crystal, theory, remark, activation barrier from the adsorbed reactant [eV]
reaction AlH2(EtCp)* → AlH(EtCp)* + H* on Al/Ru-terminated RuAl(110), rev-vdW-DF2, "this method missed its lab check; an adsorbate's ring lies on the surface, and has nearly left its metal; the top lies below the separated reactants or products", 0.03